[HSE06] Na4Au2PAs (Amm2): average volume per atom = 22.3 A^3/atom